Q: What does HSE06 with spin–orbit coupling give for holes in monoclinic C8H10K4O13 [C2] (remark: The holes are so heavy that they may hop rather than move in bands, which the calculation assumes)?
A: The Seebeck coefficient at 600 K (doping 1e+18 per cm³) is 756 μV/K, the Seebeck coefficient at 600 K (doping 1e+19 per cm³) is 557 μV/K, the Seebeck coefficient at 600 K (doping 1e+20 per cm³) is 359 μV/K and the Seebeck coefficient at 600 K (doping 1e+21 per cm³) is 160 μV/K.

Q: What does HSE06 with spin–orbit coupling give for holes in tetragonal MgBeTe2 [P-4m2]?
A: The Seebeck coefficient at 600 K (doping 1e+18 per cm³) is 547 μV/K, the Seebeck coefficient at 600 K (doping 1e+19 per cm³) is 354 μV/K, the Seebeck coefficient at 600 K (doping 1e+20 per cm³) is 194 μV/K and the Seebeck coefficient at 600 K (doping 1e+21 per cm³) is 80 μV/K.

Task: estimate the r²SCAN with spin–orbit coupling result for electrons in ZnAlON [Pmc21].
Answer: Seebeck coefficient at 600 K (doping 1e+18 per cm³) -426 μV/K, Seebeck coefficient at 600 K (doping 1e+19 per cm³) -234 μV/K and Seebeck coefficient at 600 K (doping 1e+20 per cm³) -82 μV/K

Q: What does HSE06 with spin–orbit coupling give for holes in BaPdS2 [Cmcm]?
A: The Seebeck coefficient at 600 K (doping 1e+18 per cm³) is 716 μV/K, the Seebeck coefficient at 600 K (doping 1e+19 per cm³) is 518 μV/K, the Seebeck coefficient at 600 K (doping 1e+20 per cm³) is 320 μV/K and the Seebeck coefficient at 600 K (doping 1e+21 per cm³) is 126 μV/K.

Q: What does r²SCAN with spin–orbit coupling give for conduction electrons in tetragonal Sr2Cu2ZnO2S2 [I4/mmm]?
A: The Seebeck coefficient at 600 K (doping 1e+18 per cm³) is -398 μV/K, the Seebeck coefficient at 600 K (doping 1e+19 per cm³) is -209 μV/K and the Seebeck coefficient at 600 K (doping 1e+20 per cm³) is -70 μV/K.

Q: What does r²SCAN with spin–orbit coupling give for holes in monoclinic terbium tantalate [P2/c]?
A: The Seebeck coefficient at 600 K (doping 1e+18 per cm³) is 721 μV/K, the Seebeck coefficient at 600 K (doping 1e+19 per cm³) is 523 μV/K, the Seebeck coefficient at 600 K (doping 1e+20 per cm³) is 329 μV/K and the Seebeck coefficient at 600 K (doping 1e+21 per cm³) is 165 μV/K.

Task: estimate the HSE06 with spin–orbit coupling result for conduction electrons in trigonal ordered K1.5Na0.5SO4 [P-3m1].
Answer: Seebeck coefficient at 600 K (doping 1e+18 per cm³) -496 μV/K, Seebeck coefficient at 600 K (doping 1e+19 per cm³) -300 μV/K and Seebeck coefficient at 600 K (doping 1e+20 per cm³) -126 μV/K

Q: What does r²SCAN with spin–orbit coupling give for conduction electrons in monoclinic antimony sulfide [P2_1/m] (remark: The undoped crystal's own electrons and holes change the coefficient by 10 μV/K or more up to 10¹⁸ per cm³ at 900 K, and the second set's often at heavier doping and lower temperature too. Those values hang on the gap, and on giving electrons and holes the same relaxation time. r2SCAN usually makes a gap too narrow. HSE06 gives these bands a gap of 1.41 eV)?
A: The Seebeck coefficient at 600 K (doping 1e+18 per cm³) is -600 μV/K, the Seebeck coefficient at 600 K (doping 1e+19 per cm³) is -403 μV/K, the Seebeck coefficient at 600 K (doping 1e+20 per cm³) is -216 μV/K and the Seebeck coefficient at 600 K (doping 1e+21 per cm³) is -77 μV/K.

Q: What does HSE06 with spin–orbit coupling give for conduction electrons in alpha-BaZr(PO4)2?
A: The Seebeck coefficient at 600 K (doping 1e+18 per cm³) is -743 μV/K, the Seebeck coefficient at 600 K (doping 1e+19 per cm³) is -545 μV/K, the Seebeck coefficient at 600 K (doping 1e+20 per cm³) is -346 μV/K and the Seebeck coefficient at 600 K (doping 1e+21 per cm³) is -148 μV/K.

Q: What does DFT-HSE06 give for conduction electrons in monoclinic CaBi2O4 [C2/c]?
A: The Seebeck coefficient at 600 K (doping 1e+18 per cm³) is -630 μV/K, the Seebeck coefficient at 600 K (doping 1e+19 per cm³) is -433 μV/K, the Seebeck coefficient at 600 K (doping 1e+20 per cm³) is -246 μV/K and the Seebeck coefficient at 600 K (doping 1e+21 per cm³) is -84 μV/K.

Q: What does r²SCAN with spin–orbit coupling give for holes in rhombohedral ordered MgTe0.75Se0.25 [R3m]?
A: The Seebeck coefficient at 600 K (doping 1e+18 per cm³) is 554 μV/K, the Seebeck coefficient at 600 K (doping 1e+19 per cm³) is 358 μV/K, the Seebeck coefficient at 600 K (doping 1e+20 per cm³) is 181 μV/K and the Seebeck coefficient at 600 K (doping 1e+21 per cm³) is 91 μV/K.

Q: What does r²SCAN with spin–orbit coupling give for conduction electrons in orthorhombic YRhGe2 [Immm] (remark: The undoped crystal's own electrons and holes change the coefficient by 10 μV/K or more up to 10²¹ per cm³ at 300 K, up to 10²¹ at 600 K and up to 10²¹ at 900 K, and the second set's often at heavier doping and lower temperature too. Those values hang on the overlap, and on giving electrons and holes the same relaxation time)?
A: The Seebeck coefficient at 600 K (doping 1e+18 per cm³) is -5 μV/K, the Seebeck coefficient at 600 K (doping 1e+19 per cm³) is -5 μV/K, the Seebeck coefficient at 600 K (doping 1e+20 per cm³) is -6 μV/K and the Seebeck coefficient at 600 K (doping 1e+21 per cm³) is -7 μV/K.

Q: What does HSE06 with spin–orbit coupling give for holes in orthorhombic Cu2SiSe3 [Cmc2_1]?
A: The Seebeck coefficient at 600 K (doping 1e+18 per cm³) is 663 μV/K, the Seebeck coefficient at 600 K (doping 1e+19 per cm³) is 466 μV/K, the Seebeck coefficient at 600 K (doping 1e+20 per cm³) is 274 μV/K and the Seebeck coefficient at 600 K (doping 1e+21 per cm³) is 112 μV/K.

Task: estimate the HSE06 with spin–orbit coupling result for conduction electrons in hexagonal cadmium chloride hydroxide [P6_3mc].
Answer: Seebeck coefficient at 600 K (doping 1e+18 per cm³) -440 μV/K, Seebeck coefficient at 600 K (doping 1e+19 per cm³) -247 μV/K and Seebeck coefficient at 600 K (doping 1e+20 per cm³) -88 μV/K

Task: estimate the HSE06 with spin–orbit coupling result for holes in orthorhombic K2P3 [Fmmm].
Answer: Seebeck coefficient at 600 K (doping 1e+18 per cm³) 566 μV/K, Seebeck coefficient at 600 K (doping 1e+19 per cm³) 369 μV/K, Seebeck coefficient at 600 K (doping 1e+20 per cm³) 185 μV/K and Seebeck coefficient at 600 K (doping 1e+21 per cm³) 52 μV/K

Q: What does r²SCAN with spin–orbit coupling give for conduction electrons in monoclinic LiBa2ReN4 [P2_1/m]?
A: The Seebeck coefficient at 600 K (doping 1e+18 per cm³) is -572 μV/K, the Seebeck coefficient at 600 K (doping 1e+19 per cm³) is -374 μV/K, the Seebeck coefficient at 600 K (doping 1e+20 per cm³) is -186 μV/K and the Seebeck coefficient at 600 K (doping 1e+21 per cm³) is -48 μV/K.

Q: What does r²SCAN with spin–orbit coupling give for holes in Mg4Nb2O9 [P-3c1]?
A: The Seebeck coefficient at 600 K (doping 1e+18 per cm³) is 811 μV/K, the Seebeck coefficient at 600 K (doping 1e+19 per cm³) is 613 μV/K, the Seebeck coefficient at 600 K (doping 1e+20 per cm³) is 415 μV/K and the Seebeck coefficient at 600 K (doping 1e+21 per cm³) is 218 μV/K.

Task: estimate the HSE06 with spin–orbit coupling result for holes in Be2SiO4 [R-3].
Answer: Seebeck coefficient at 600 K (doping 1e+18 per cm³) 791 μV/K, Seebeck coefficient at 600 K (doping 1e+19 per cm³) 593 μV/K, Seebeck coefficient at 600 K (doping 1e+20 per cm³) 395 μV/K and Seebeck coefficient at 600 K (doping 1e+21 per cm³) 204 μV/K

Task: estimate the r²SCAN with spin–orbit coupling result for holes in orthorhombic AgMgVO4 [Pnma].
Answer: Seebeck coefficient at 600 K (doping 1e+18 per cm³) 825 μV/K, Seebeck coefficient at 600 K (doping 1e+19 per cm³) 627 μV/K, Seebeck coefficient at 600 K (doping 1e+20 per cm³) 429 μV/K and Seebeck coefficient at 600 K (doping 1e+21 per cm³) 231 μV/K

Task: estimate the HSE06 with spin–orbit coupling result for conduction electrons in rhombohedral CuIn4SbS8 [R3m].
Answer: Seebeck coefficient at 600 K (doping 1e+18 per cm³) -209 μV/K, Seebeck coefficient at 600 K (doping 1e+19 per cm³) -179 μV/K and Seebeck coefficient at 600 K (doping 1e+20 per cm³) -57 μV/K

Q: What does r²SCAN with spin–orbit coupling give for conduction electrons in orthorhombic magnesium selenite [Pnma]?
A: The Seebeck coefficient at 600 K (doping 1e+18 per cm³) is -709 μV/K, the Seebeck coefficient at 600 K (doping 1e+19 per cm³) is -511 μV/K, the Seebeck coefficient at 600 K (doping 1e+20 per cm³) is -314 μV/K and the Seebeck coefficient at 600 K (doping 1e+21 per cm³) is -129 μV/K.

Task: estimate the r²SCAN with spin–orbit coupling result for conduction electrons in tetragonal BeSiSb2 [I-42d] (remark: The undoped crystal's own electrons and holes change the coefficient by 10 μV/K or more up to 10¹⁸ per cm³ at 600 K and up to 10¹⁹ at 900 K, and the second set's often at heavier doping and lower temperature too. Those values, of which some even have their sign reversed, hang on the gap, and on giving electrons and holes the same relaxation time. r2SCAN usually makes a gap too narrow. HSE06 gives these bands a gap of 0.73 eV).
Answer: Seebeck coefficient at 600 K (doping 1e+18 per cm³) -339 μV/K, Seebeck coefficient at 600 K (doping 1e+19 per cm³) -332 μV/K, Seebeck coefficient at 600 K (doping 1e+20 per cm³) -164 μV/K and Seebeck coefficient at 600 K (doping 1e+21 per cm³) -70 μV/K

Task: estimate the r²SCAN with spin–orbit coupling result for conduction electrons in rhombohedral magnesium indium selenide [R-3m] (remark: The undoped crystal's own electrons and holes change the coefficient by 10 μV/K or more up to 10¹⁸ per cm³ at 900 K, and the second set's often at heavier doping and lower temperature too. Those values hang on the gap, and on giving electrons and holes the same relaxation time. r2SCAN usually makes a gap too narrow. HSE06 gives these bands a gap of 1.17 eV).
Answer: Seebeck coefficient at 600 K (doping 1e+18 per cm³) -337 μV/K, Seebeck coefficient at 600 K (doping 1e+19 per cm³) -157 μV/K and Seebeck coefficient at 600 K (doping 1e+20 per cm³) -49 μV/K

Task: estimate the HSE06 with spin–orbit coupling result for electrons in MgPtF6 [R-3].
Answer: Seebeck coefficient at 600 K (doping 1e+18 per cm³) -826 μV/K, Seebeck coefficient at 600 K (doping 1e+19 per cm³) -628 μV/K, Seebeck coefficient at 600 K (doping 1e+20 per cm³) -429 μV/K and Seebeck coefficient at 600 K (doping 1e+21 per cm³) -232 μV/K